DFT results

At the r2SCAN+DMFT at 600 K with no U on the anions, paramagnetic, at long wavelengths level, Ni4SrO8 (R-3m, rhombohedral) shows a static electronic refractive index (DFT+DMFT) of 2.981.

According to r2SCAN, TiGe2O6 (C2/c, monoclinic) has a modulus of elasticity in shear of 54 GPa and a Young modulus of 137 GPa.

At the r2SCAN level, HfGe2 (Cmcm) (wavelength: 633, thickness: 10) shows a lowest principal plasma energy of 2.45 eV, a ratio of the two largest principal plasma energies (smaller/larger) of 0.98, a spectral reflectance at 633 nm of 57 %, a localized surface plasmon resonance quality factor −ε1/ε2 at 633 nm of 0.00, a lightness in CIE L*a*b* colour space of 80 and an a* (+ red, − green) of 1.

At the r2SCAN level, Nb3InN4 (Pm-3m, cubic) shows a flat-surface absorptance averaged over the solar spectrum of 23 %, a visible light transmittance of a film 10 nm thick of 55 %, a localized surface plasmon resonance quality factor −ε1/ε2 at 800 nm of 2.86 and a spectral reflectance at 800 nm of 89 %.

At the Boltzmann equation in r2SCAN+rVV10 level, Cd3Te2Se (Imm2, orthorhombic) (temperature: 300) shows an isotropic average of the lattice thermal conductivity tensor at 300 K (Boltzmann transport, r2SCAN meta-GGA) of 3.91 W/mK, a lattice contribution to the thermal conductivity along the least conducting axis at 300 K, calculated by solving the BTE with the r²SCAN functional of 3.65 W/mK, a ratio of maximum to minimum directional lattice thermal conductivity at 300 K from the Boltzmann transport equation with the r2SCAN functional of 1.12, an average phonon linewidth-to-frequency ratio at 300 K from the Boltzmann transport equation with r2SCAN of 3.48 % and a relative coherence contribution to the lattice thermal conductivity at 300 K (BTE, r2SCAN) of 2.67 %.

According to r2SCAN, a (3-2-12)-oriented surface of AlZr6O (R-3, rhombohedral) has a workfunction of 3.47 eV.

At the r2SCAN+rVV10 level, AlZnPSe (Pca21, orthorhombic) shows a ρ_calc of 3.93 g cm⁻³, an E_hull (compound itself excluded from the hull) of 10 meV per atom and an atomization energy per atom of 3.69 eV atom⁻¹.

According to r2SCAN, Ta2As4O11 (P-1) has a modulus of elasticity in shear of 32 GPa and a Young modulus of 73 GPa.

At the Boltzmann equation in r2SCAN level, orthorhombic Sr2Si (Pnma) shows a relative coherence contribution to the lattice thermal conductivity at 300 K (BTE, r2SCAN) of 9.00 %, a ratio of maximum to minimum directional lattice thermal conductivity at 300 K from the Boltzmann transport equation with the r2SCAN functional of 1.19, a lattice contribution to the thermal conductivity along the least conducting axis at 300 K, calculated by solving the BTE with the r²SCAN functional of 1.39 W/mK, an average phonon linewidth-to-frequency ratio at 300 K from the Boltzmann transport equation with r2SCAN of 2.20 % and an isotropic average of the lattice thermal conductivity tensor at 300 K (Boltzmann transport, r2SCAN meta-GGA) of 1.52 W/mK.

According to HSE06, LiAsTeO6 (P-31c) has a calculated minimum vertical gap between the valence and conduction bands of 4.91 eV.

According to DD-RSH-CAM with spin-orbit coupling, Sr(N3)2 (Fddd) has a calculated bandgap energy of 6.87 eV.

At the vdW-DF-cx level, Ge2Te3 (R-3m) shows a ρ_calc of 6.60 g cm⁻³, an E_hull (compound itself excluded from the hull) of 37 meV per atom and a DOS at the Fermi level of 0.55 per eV per atom.

According to G₀W₀@r2SCAN, HfScSb (P4/nmm, tetragonal) has a G0W0 quasiparticle lifetime of electrons 2 eV above the Fermi level of 3.28 fs, a G0W0 electron inelastic mean free path at 2 eV of 0.7 nm, a G0W0 electron inelastic mean free path at 5 eV of 0.4 nm, a τh at 2 eV (G₀W₀) of 5.4 fs and a G0W0 hole inelastic mean free path at 2 eV of 1.6 nm.

According to r2SCAN, Pd3Ge2 (Cmcm, orthorhombic) has a magnetic moment per atom of 0.00 μB per atom.

At the Boltzmann equation in PBEsol level, In4GeS4 (Pa-3) (temperature: 300) shows a directionally averaged lattice thermal conductivity κl at 300 K from the phonon BTE with PBEsol force constants of 3.19 W/mK, a lowest directional κL at 300 K from the PBEsol phonon Boltzmann transport equation of 3.19 W/mK, a ratio of highest to lowest directional lattice thermal conductivity at 300 K from the Boltzmann transport equation with PBEsol of 1.00, a mean relative phonon linewidth at 300 K (BTE, PBEsol) of 1.17 % and a relative contribution of phonon coherences to the lattice thermal conductivity at 300 K (BTE, PBEsol) of 5.64 %.

According to r2SCAN+rVV10, CaRbAs (P63/mmc, hexagonal) has a ρ_calc of 3.92 g cm⁻³, an E_hull (compound itself excluded from the hull) of 173 meV per atom and an atomization energy per atom of 2.91 eV atom⁻¹.

At the HSE06 level, Cd2Ge7O16 (P-4b2, tetragonal) shows a calculated bandgap energy of 4.30 eV.

According to r2SCAN+rVV10, Sn2Hf (P6222, hexagonal) has a ratio of the two largest principal plasma energies (smaller/larger) of 1, a flat-surface absorptance averaged over the solar spectrum of 41 %, a visible light transmittance of a film 10 nm thick of 18 %, a localized surface plasmon resonance quality factor −ε1/ε2 at 633 nm of 0.00, a spectral reflectance at 633 nm of 59 % and a reflectance difference between polarizations at 633 nm of 6 points.

According to r2SCAN+rVV10, ZnIn3AsSe4 (P1) has an E_f of -0.65 eV atom⁻¹.

At the r2SCAN level, Cr2C (Pnnm, orthorhombic) shows an atomic volume of 10.6 Å3/atom.

According to r2SCAN+U, Ru2Ba3O9 (C2/c, monoclinic) (gap: HSE06, wavelength: 589, thickness: 30) has a calculated Kane energy at the minimum direct band gap of 0.00 eV.

At the r2SCAN level, AlMg3La2 (R-3m, rhombohedral) shows a r2SCAN resistivity of a square wire of width 8 nm at 300 K, including any spin-orbit correction of 38.7 μΩ-cm, a Drude relaxation time at 300 K (r2SCAN, with any spin-orbit correction) of 8.8 fs, a phonon contribution to the resistivity at 77 K from Ziman's formula with the r2SCAN functional and any spin-orbit coupling (SOC) correction of 7.53 μΩ-cm, a Drude plasma frequency from r2SCAN, SOC-corrected where applicable of 3.75 eV, a relative increase in electron-phonon resistivity with temperature at 300 K in r²SCAN (spin-orbit correction included, if any) of 0.352 % per K and a resistivity anisotropy ρ_max/ρ_min (r2SCAN, with any spin-orbit correction) of 1.98.

At the r2SCAN level, a (111)-oriented surface of L12 Pt3Co shows an E_surf of 1.73 J/m².

At the r2SCAN level, BaY2F8 (C2/m) shows a modulus of elasticity in shear of 38 GPa and a Young modulus of 99 GPa.

According to r2SCAN, the (011) surface of NbRhSb (Pnma) has a workfunction of 4.50 eV.

According to BSE on r2SCAN, monoclinic Al2Lu4O9 has an O K-edge XLD of 2.00 Mb and a BSE core-exciton binding energy of the first O K-edge peak of 0.0 eV.

According to r2SCAN, ZnTi2B2 (P-6m2, hexagonal) has an E_f of -0.68 eV atom⁻¹.

At the r2SCAN level, Cu2MgGeTe4 (I-42m) shows a ρ_calc of 5.36 g cm⁻³, an E_hull (compound itself excluded from the hull) of 28 meV per atom and an atomization energy per atom of 3.14 eV atom⁻¹.

At the perturbation theory for the dielectric response (r2SCAN) level, BaBS3 (Pnnm, orthorhombic) shows a clamped-ion dielectric constant ε∞ for polaron modeling of 3.96.

At the r2SCAN+U level, V2NbO6 (P1, triclinic) shows a min ω_opt(Γ) of 176 cm-1.

According to r2SCAN, InAgBa2O4 (P4/mbm, tetragonal) has a modulus of elasticity in shear of 26 GPa and a Young modulus of 71 GPa.

At the Boltzmann equation in r2SCAN+rVV10 level, Hg2SiTe4 (I-4, tetragonal) shows a relative coherence contribution to the lattice thermal conductivity at 300 K (BTE, r2SCAN) of 4.82 %, a ratio of maximum to minimum directional lattice thermal conductivity at 300 K from the Boltzmann transport equation with the r2SCAN functional of 1.47, a lattice contribution to the thermal conductivity along the least conducting axis at 300 K, calculated by solving the BTE with the r²SCAN functional of 0.88 W/mK, an average phonon linewidth-to-frequency ratio at 300 K from the Boltzmann transport equation with r2SCAN of 3.07 % and a direction-averaged lattice thermal conductivity κL at 300 K from dispersion-corrected r2SCAN of 1.16 W/mK.